DFT results

Crystal  Space group  Theory  Result
Ho2 Re3 Si5  P4/mnc  DFT (r2SCAN)  D(E$_{F}$) with spin-orbit interaction 0.36 per eV per atom
Hf1 Ir6 Sc1  P4/mmm  DFT (r2SCAN)  D(E$_{F}$) with spin-orbit interaction 0.93 per eV per atom; cohesive energy per atom with spin-orbit coupling (SOC) 6.79 eV atom⁻¹
Sc12HfAl3  P4/mmm  DFT (r2SCAN)  D(E$_{F}$) with spin-orbit interaction 0.78 per eV per atom; cohesive energy per atom with spin-orbit coupling (SOC) 4.22 eV atom⁻¹
Au6 Pd5 Zr1  Cmmm  DFT (r2SCAN)  D(E$_{F}$) with spin-orbit interaction 0.41 per eV per atom
Cr8Ir  I4/mmm  DFT (r2SCAN)  D(E$_{F}$) with spin-orbit interaction 0.67 per eV per atom; cohesive energy per atom with spin-orbit coupling (SOC) 3.81 eV atom⁻¹
C1 Hf3 N1 P1  P$\bar{3}$m1  DFT (r2SCAN)  D(E$_{F}$) with spin-orbit interaction 0.24 per eV per atom; cohesive energy per atom with spin-orbit coupling (SOC) 7.05 eV atom⁻¹
Ca1 Ir2 Sc1 Zr1  I$\bar{4}$m2  DFT (r2SCAN)  D(E$_{F}$) with spin-orbit interaction 0.54 per eV per atom; cohesive energy per atom with spin-orbit coupling (SOC) 5.66 eV atom⁻¹
Ca2 Ga1 Pt1  P2$_{1}$/m  DFT (r2SCAN)  D(E$_{F}$) with spin-orbit interaction 0.66 per eV per atom
Au1 La1 Ni1 Si2  I$\bar{4}$m2  DFT (r2SCAN)  D(E$_{F}$) with spin-orbit interaction 0.43 per eV per atom
Nb1 Ta14 V1  Cmmm  DFT (r2SCAN)  D(E$_{F}$) with spin-orbit interaction 1.19 per eV per atom; cohesive energy per atom with spin-orbit coupling (SOC) 7.25 eV atom⁻¹
Rh1 Sn1 Sr1  P4/nmm  r2SCAN+rVV10  D(E$_{F}$) with spin-orbit interaction 0.66 per eV per atom
La7NiPt4  Cm  DFT (r2SCAN)  D(E$_{F}$) with spin-orbit interaction 0.79 per eV per atom; cohesive energy per atom with spin-orbit coupling (SOC) 5.22 eV atom⁻¹
Hf2 N1 Zr1  Pnna  DFT (r2SCAN)  D(E$_{F}$) with spin-orbit interaction 0.41 per eV per atom; cohesive energy per atom with spin-orbit coupling (SOC) 6.65 eV atom⁻¹
Ba1 Ge1 Ir1 Sn1  P4/nmm  DFT (r2SCAN)  D(E$_{F}$) with spin-orbit interaction 0.36 per eV per atom
Pa2 S1 Se2  R$\bar{3}$m  r2SCAN+rVV10  D(E$_{F}$) with spin-orbit interaction 0.83 per eV per atom
Ag1 Pt2 Zr2  P4/mbm  DFT (r2SCAN)  D(E$_{F}$) with spin-orbit interaction 0.70 per eV per atom
Au2 Ca3  R$\bar{3}$  DFT (r2SCAN)  D(E$_{F}$) with spin-orbit interaction 0.51 per eV per atom
Nb2Ni3Pt3  R32  DFT (r2SCAN)  D(E$_{F}$) with spin-orbit interaction 0.66 per eV per atom; cohesive energy per atom with spin-orbit coupling (SOC) 5.69 eV atom⁻¹
Sn3 Y3 Zn1  C2/m  DFT (r2SCAN)  D(E$_{F}$) with spin-orbit interaction 0.47 per eV per atom
Hf3 Nb1 Zn12  P4/mmm  DFT (r2SCAN)  D(E$_{F}$) with spin-orbit interaction 0.53 per eV per atom; cohesive energy per atom with spin-orbit coupling (SOC) 2.84 eV atom⁻¹
Ge4 K1 Pt4  I422  DFT (r2SCAN)  D(E$_{F}$) with spin-orbit interaction 0.14 per eV per atom
Hf1 Ti1 Zn1  I4mm  DFT (r2SCAN)  D(E$_{F}$) with spin-orbit interaction 0.80 per eV per atom; cohesive energy per atom with spin-orbit coupling (SOC) 4.23 eV atom⁻¹
Al3 Pt12 V1  P4/mmm  DFT (r2SCAN)  D(E$_{F}$) with spin-orbit interaction 0.58 per eV per atom; cohesive energy per atom with spin-orbit coupling (SOC) 5.49 eV atom⁻¹
Mg1 Pt2 Sn2  C2/m  DFT (r2SCAN)  D(E$_{F}$) with spin-orbit interaction 0.26 per eV per atom